C36 TiCo2 in P63/mmc
functional: DFT (r2SCAN)
formation energy per atom: -0.22 eV atom⁻¹

C$_{5}$H$_{6}$N$_{2}$O$_{4}$ in C2/c
functional: r2SCAN+rVV10
formation energy per atom: -0.06 eV atom⁻¹

PrRhSn in P$\bar{6}$2m
functional: DFT (r2SCAN)
formation energy per atom: -0.89 eV atom⁻¹

KNO in C2/m
functional: DFT (r2SCAN)
formation energy per atom: -0.84 eV atom⁻¹

O$_{10}$Pa$_{4}$V in R$\bar{3}$m
functional: DFT (r2SCAN)
formation energy per atom: -3.59 eV atom⁻¹

AlGe$_{2}$In$_{2}$RhSc$_{3}$ in Amm2
functional: DFT (r2SCAN)
formation energy per atom: -0.77 eV atom⁻¹

HfZrPd2Au2In2 in P-4m2
functional: DFT (r2SCAN)
formation energy per atom: -0.62 eV atom⁻¹

BCsS$_{4}$U in P2$_{1}$/m
functional: DFT (r2SCAN)
formation energy per atom: -1.38 eV atom⁻¹

Co$_{8}$Ga$_{3}$GeMn$_{4}$ in R$\bar{3}$m
functional: DFT (r2SCAN)
formation energy per atom: -0.24 eV atom⁻¹

Sc5Co2Ni in I4/mcm
functional: DFT (r2SCAN)
formation energy per atom: -0.20 eV atom⁻¹

AuBi$_{6}$Rh in C2/m
functional: r2SCAN+rVV10
formation energy per atom: -0.04 eV atom⁻¹

Er$_{2}$GeI$_{2}$ in P$\bar{3}$m1
functional: r2SCAN+rVV10
formation energy per atom: -1.41 eV atom⁻¹